Computed values

At the r²SCAN level, the (211) surface of SrBiMn2O6 (I4mm) shows a surface energy of 1.1 J/m2.
According to r²SCAN+rVV10, CuAg2AsS4 (I-4, No. 82) has a formation energy of -0.2 eV/atom.
According to r²SCAN, AlCu2BSe4 (I-4, No. 82) has a net magnetic moment of 0.0 μB/atom.
At the HSE level, ordered Hf0.5Ti0.5O2 (P21212, No. 18) shows a calculated band gap of 4.4 eV. Measurements on Hf0.5Ti0.5O2 (orthorhombic, Pbcn) find an optical gap of 3.42 eV (nanostructure, nanocrystalline sputtered film, allowed indirect transition, optical transmission).
At the r²SCAN level, CuZrGeAs (P4/nmm, No. 129) shows a volume of 17 Å³/atom.
According to r²SCAN, La2SbS5(001) (P-1, No. 2) has a surface energy of 0.1 J/m2.
According to phonons alone in PBEsol, at 300 K, Al4PtTb2Si2 (I4/mmm, No. 139) has a mean free path of electrons at 300 K of 8.7 nm.
According to AMSET without the carriers' screening of phonons (r²SCAN's bands fitted to HSE06's, with spin-orbit coupling), InSbTe3 (R3m, No. 160) has a Seebeck coefficient with 10¹⁹ holes per cm³ at 600 K by AMSET of 44 μV/K and a rate at which polar phonons scatter holes in the pure crystal at 600 K of 72.9 per ps.
According to r²SCAN, Nb2TiO6 (P321, No. 150) has a volume of 11 Å³/atom.
According to r²SCAN, spinel zinc indate(310) (remark: may be polar) has a surface energy of 1.3 J/m2.
According to r²SCAN, CuMg4Y (Cmmm, No. 65) has a density of 3.15 g/cm³, an energy above competing phases of -3 meV/atom, a cohesive energy of 2.61 eV/atom and a states at Fermi level of 0.49 per eV per atom.
At the PBEsol, for the best-conducting or the mean polarisation level, Be2Hf (P6/mmm, No. 191) (wavelength: 555, thickness: 200) (remark: above a zero of ε1 at 1.14 eV that is too damped to count) shows an energy of the lowest plasmon for the best-conducting or the mean polarisation of 17.52 eV.
According to r²SCAN, Hf2CaP3 (P-3m1, No. 164) has a volume of 20 Å³/atom.
At the HSE level, orthorhombic yttrium tungstate (Pbcn, No. 60) shows a calculated least direct gap of 6.27 eV, a density of 4.24 g/cm³ and an energy above competing phases of -62 meV/atom. As measured, Y2W3O12 (Pbcn) has a density of 4.4 g/cm³.
At the r²SCAN+rVV10 level, Rb2Cs2O(101) (Pbam, No. 55) (remark: perhaps lowered by a distortion) shows a surface energy of 0.1 J/m2.
According to HSE06, on the structure from r²SCAN+U, vanadium monoxide (Pmmn, No. 59) has an electronic permittivity in HSE06 of 5.52.